DFT results

crystal & symmetry & system & theory & result \\
\hline
Ti$_{3}$Co$_{2}$Ir$_{3}$ & P$\bar{6}$2m & -3.6% strain applied along the [0001] axis & DFT-r2SCAN & calculated band gap E$_{g}$ 0.0 eV \\
WTi$_{3}$ & Cmmm & - & DFT-HSE06 & ΔE$_{f}$ 0.1 eV atom⁻¹ \\
V$_{6}$B$_{3}$C & Amm2 & - & DFT-HSE06 & calculated band gap E$_{g}$ 0.0 eV \\
Sr$_{2}$ScAgO$_{4}$ & P4/mmm & - & DFT (LDA) & calculated band gap E$_{g}$ 2.0 eV \\